{"compound": "ordered Ca₄As₂.₅P₀.₅", "space_group": "I4̄, No. 82", "method": "DFT (LDA)", "density of electronic states g(E) within roughly 0.4 eV on either side of the Fermi level [states/eV per atom]": 0.672}
{"compound": "SnW₂S₄Se₂", "space_group": "Cm, No. 8", "system": "freestanding sheet, 2-layer", "method": "r2SCAN+D3(BJ)", "cleavage energy E_cl [J/m^2]": 0.4}
{"compound": "Cr₃Se₄", "space_group": "P1̄, No. 2", "experiment": "Cr3Se4 (C2/m): ordered moment 4 μB (for Cr, 4.2 K, Cr I site)", "method": "hybrid DFT (HSE06)", "density of electronic states g(E) within roughly 0.4 eV on either side of the Fermi level [states/eV per atom]": 0.015, "largest local magnetic moment (spin contribution) [μ_B]": 3.452}
{"compound": "ordered Hf₀.₅Ti₄.₅Ge₃", "space_group": "P312, No. 149", "system": "C at the Ge position (C_Ge), 1 in every 12 substituted", "method": "PET-OMAD-S (machine-learned potential)", "substitution energy [eV]": 1.9}
{"compound": "PtTe", "space_group": "R3̄m, No. 166", "method": "DFT (LDA)", "density of electronic states g(E) within roughly 0.4 eV on either side of the Fermi level [states/eV per atom]": 0.455}
{"compound": "Ga₄Rh₃", "space_group": "R3̄m, No. 166", "method": "hybrid DFT (HSE06)", "density of electronic states g(E) within roughly 0.4 eV on either side of the Fermi level [states/eV per atom]": 0.353}
{"compound": "Ga₂ScN₃", "space_group": "Cmc2₁, No. 36", "method": "N12", "remark": "doubtful: it includes the strain energy of another functional's geometry", "heat of formation [eV atom⁻¹]": -0.8}
{"compound": "Sr₃NBi", "space_group": "Pm3̄m, No. 221", "system": "P at the N position (P_N), 1 in every 7 substituted", "method": "WC", "remark": "doubtful: it includes the strain energy of another functional's geometry", "substitution energy [eV]": 0.7}
{"compound": "Zn₃Cu₂MgO₆", "space_group": "P31m, No. 157", "method": "r2SCAN+D3(BJ)", "magnetic moment [μB/atom]": 0.2}
{"compound": "CsRbNa4AsP", "space_group": "C2", "method": "rMS-RPBEl", "remark": "doubtful: it includes the strain energy of another functional's geometry", "heat of formation [eV atom⁻¹]": -0.3}
{"compound": "In₂Au₄Sb", "space_group": "P2₁/m, No. 11", "method": "DFT-PBEsol", "density of electronic states g(E) within roughly 0.4 eV on either side of the Fermi level [states/eV per atom]": 0.402}
{"compound": "TaW3Mo8", "space_group": "Immm", "system": "(001) surface, 14.2 Å film", "method": "DFT-PBEsol", "density of electronic states g(E) within roughly 0.2 eV on either side of the Fermi level [states/eV per atom]": 0.787}